DFT results

low-density amorphous structure of InGaZnO4 at 4.75 grams per cubic centimetre, O atom (of a hydroxyl; neighbours Zn at 2.05 Å (which has 4 O), In at 2.10 Å (5 O), Zn at 2.10 Å (4 O); H at 1.042 Å; 1.04 Å from the defect) at interstitial H (charge +1; as a hydroxyl; nearest metals Zn at 2.5 Å, In at 2.6 Å, Ga at 2.6 Å, Zn at 2.6 Å and Zn at 2.8 Å) by r²SCAN (remark: such values missed their lab check; a learned potential made the glass; includes a lasting rearrangement of the glass) -> ¹⁷O C_Q 3.62 MHz, quadrupolar asymmetry parameter η_Q 0.49
amorphous InGaZnO_x (In/Ga/Zn molar ratio 2/2/1), O atom (bonded to 2 In, 1 Ga and 1 Zn; 3.38 Å from the defect) at interstitial H (charge -1; as H on metal; nearest metals Ga at 1.6 Å, In at 2.7 Å, Zn at 2.8 Å, In at 3.1 Å and Ga at 3.5 Å) by LAK on r2SCAN geometries (remark: such values missed their lab check; a learned potential made the glass; usually not the lowest form at this charge; includes a lasting rearrangement of the glass) -> ¹⁷O C_Q -2.43 MHz
amorphous InGaZnO_x (In/Ga/Zn molar ratio 1/4/1), O atom (bonded to 1 In, 1 Ga and 1 Zn at 1.88 to 2.13 Å), melt-quench model no. 2, without defects by HSE06 on r2SCAN geometries (remark: such values missed their lab check; a learned potential made the glass) -> ¹⁷O C_Q 2.67 MHz
amorphous Ga-Zn-O with Ga:Zn = 1:1, O atom (bonded to 1 Ga and 2 Zn at 1.77 to 2.06 Å), melt-quench model no. 2, without defects by LAK on r2SCAN geometries (remark: such values missed their lab check; a learned potential made the glass) -> ¹⁷O C_Q -4.19 MHz
amorphous In-Ga-O with In:Ga = 1:2, O atom (bonded to 2 In and 2 Ga; 2.32 Å from the defect) at an O vacancy (charge 0; the missing O was bonded to 2 In and 1 Ga; nearest metals Ga at 1.6 Å, In at 1.9 Å, In at 2.4 Å, Ga at 3.0 Å and Ga at 3.4 Å) by HSE06 on r2SCAN geometries (remark: such values missed their lab check; a learned potential made the glass) -> ¹⁷O C_Q 3.53 MHz
Ga2O3 (amorphous), O atom (bonded to 3 Ga at 1.84 to 2.01 Å) (the higher in coupling of 2 such), melt-quench model no. 3, without defects by r²SCAN (remark: such values missed their lab check; a learned potential made the glass) -> ¹⁷O C_Q 6.08 MHz, quadrupolar asymmetry parameter η_Q 0.54
amorphous InGaZnO_x (In/Ga/Zn molar ratio 5/1/6), O atom (bonded to 3 In and 1 Zn; 3.36 Å from the defect) at an O vacancy (charge +2; the missing O was bonded to 1 In and 3 Zn; nearest metals Zn at 2.0 Å, In at 2.3 Å, Zn at 2.4 Å, Zn at 2.5 Å and In at 3.6 Å) by r²SCAN (remark: such values missed their lab check; a learned potential made the glass; the sign means little, as η is near 1) -> ¹⁷O C_Q 2.50 MHz, quadrupolar asymmetry parameter η_Q 0.93
amorphous InGaZnO_x (In/Ga/Zn molar ratio 1/3/2), O atom (bonded to 1 In, 1 Ga and 1 Zn; 3.40 Å from the defect) at interstitial H (charge -1; as a hydroxyl; nearest metals Zn at 2.4 Å, Zn at 2.5 Å, Ga at 2.5 Å, Zn at 2.8 Å and In at 3.1 Å) by HSE06 on r2SCAN geometries (remark: such values missed their lab check; a learned potential made the glass; metals trap two of the electrons, and in HSE06 such forms are almost never as stable as charge +1; includes a lasting rearrangement of the glass) -> ¹⁷O C_Q 5.75 MHz